Computed values

compound	case	functional	remark	result
HfB2 on AlSb(110)	-	r2SCAN with HSE06 band edges	this method failed a lab check: a barrier's change between two contacts on one III–V crystal; this method failed a lab check: a barrier's change between two nitrides or other such compounds on Si or Ge	electron Schottky barrier 0.77 eV; hole Schottky barrier 0.81 eV
Zn substituting for Ga at the ZrB2(0001)/GaN(0001) interface	incorporated dose: 2.85x10^14 at/cm2	r²SCAN	the reference site may not be converged; a lone dopant may differ; an idealized interface; this method failed its lab check on Si and Ge	impurity segregation energy (interface minus bulk GaN) -1.00 eV
perovskite CaSnO3(001)/InGaP2(100) [zincblende (110)]	-	r2SCAN+rVV10	-	separation work 1.46 J/m²; smallest cross-interface atomic separation 1.89 Å; interfacial dipole shift -0.76 eV
film of Al(001) on Mg-terminated KMgF3(001)	-	r2SCAN+rVV10	this method failed a lab check: a work of adhesion's change between two substrates	ideal work of separation (W_sep) 0.35 J/m²; interfacial work of adhesion (bounded above by 2γ of the metal) 0.35 J/m²; Young–Dupré contact angle 135 °
Fm-3m BaF2(111) on Fm-3m Au(111)	-	r2SCAN+rVV10	this method missed its lab check	out-of-plane ε∞ of the film 2.30
Ba2ZnO3(001)/NiO(100)	-	r2SCAN+rVV10	-	separation work 1.02 J/m²; smallest cross-interface atomic separation 1.99 Å; interfacial dipole shift -1.20 eV
PbTi3O7(100)/PrN(100)	-	r2SCAN+rVV10	-	separation work 0.97 J/m²; smallest cross-interface atomic separation 2.30 Å; interfacial dipole shift 0.14 eV
film of Ir(001) on SrF2(110)	-	r2SCAN+rVV10	-	equilibrium interfacial distance d0 2.22 Å
Re3B/GaSb(110) Schottky junction	-	r2SCAN with HSE06 band edges	this method failed its lab check	electron Schottky barrier 0.18 eV; hole Schottky barrier 0.35 eV
Au2Pb on Ge(110)	-	r2SCAN with HSE06 band edges	this method failed its lab check	electron Schottky barrier 0.67 eV; hole Schottky barrier -0.02 eV
Lu2O3(100)/AlN(11-20)	-	r2SCAN+rVV10	-	separation work 1.53 J/m²; smallest cross-interface atomic separation 1.74 Å; interfacial dipole shift -1.13 eV
LuB2/AlGaAs2(110) Schottky junction	-	r2SCAN with HSE06 band edges	this method failed its lab check	electron Schottky barrier 0.85 eV; hole Schottky barrier 0.89 eV